A pair made of scandium substituting for hafnium and silicon substituting for hafnium in ferroelectric orthorhombic HfO2 (charge -1, C1 symmetry) was studied in HSE06 at r2SCAN's lattice (remark: the structure may be metastable in r2SCAN), where its ⟨d(Si–O)⟩ over 3 O neighbors of the defect Si equals 1.678 angstrom.